| Compound | Space group | System | Functional | Result | experiment |
|---|---|---|---|---|---|
| Hg2P2Se6 | P-31c | - | HSE06 | calculated E_g^dir 1.35 eV | - |
| tetragonal NiFe2O4 (NFO) | P4_122 | - | r2SCAN | calculated E_g^dir 1.44 eV | - |
| tetragonal NaGaO2 (sodium gallate) | I-42d | - | HSE06 | calculated E_g^dir 4.53 eV; theoretical density 3.97 g/cc; decomposition energy (negative if stable) 10 meV/atom | NaGaO2 (β-NaFeO2 type, Pna21): density = 3.91 g/cm³ |
| orthorhombic KBePO4 (potassium beryllium phosphate) | Pna2_1 | - | r2SCAN | calculated E_g^dir 6.07 eV | - |
| AgYP2Se6 | P-31c | no spin | r2SCAN | calculated E_g^dir 2.04 eV | - |
| Na2Mo2O7 | P-31m | - | PBE | calculated E_g^dir 3.97 eV | - |
| orthorhombic TlNbWO6 | Ima2 | - | HSE06 | calculated E_g^dir 4.46 eV; theoretical density 6.75 g/cc; decomposition energy (negative if stable) -26 meV/atom | - |
| KNi2AlO6 | Cm | - | r²SCAN+rVV10 | calculated E_g^dir 2.06 eV | - |
| rhombohedral Cs4Sn3Br12 | R3m | - | HSE06 | calculated E_g^dir 1.15 eV | - |
| rhombohedral Sb2S3 (antimony sulfide) | R-3m | - | HSE06 | calculated E_g^dir 0.79 eV | Sb2S3 (Pnma): smallest direct gap = 1.72 eV (single crystal, optical absorption) |
| BeCN2 | I-4m2 | - | HSE06+D3 | calculated E_g^dir 5.52 eV; theoretical density 2.20 g/cc | - |
| AlOBr | Pca21 | - | HSE06 | calculated E_g^dir 4.26 eV | - |